SrCa3Sb8 (Cm) by AM05 (remark: doubtful: it includes the strain energy of another functional's geometry) -> enthalpy of formation -0.64 eV/atom
K2AgSb (Cmcm) by LAK -> enthalpy of formation -0.50 eV/atom
PtZr2S3Se3 (P3m1) by r²SCAN (remark: doubtful: it includes the strain energy of another functional's geometry) -> enthalpy of formation -1.27 eV/atom
ZnInGaTe4 (I-4) by SOGGA -> enthalpy of formation -0.28 eV/atom
ZrTaHf2 (Fm-3m) by PBEsol -> enthalpy of formation 0.16 eV/atom
La2ZnNiSb2 (P-6m2) by r²SCAN -> enthalpy of formation -0.89 eV/atom
SrGa2O4 (P21) by PBEsol -> enthalpy of formation -2.28 eV/atom
Ga3SbS3 (Cm) by r2SCAN+SOC (remark: doubtful: it includes the strain energy of another functional's geometry) -> enthalpy of formation -0.59 eV/atom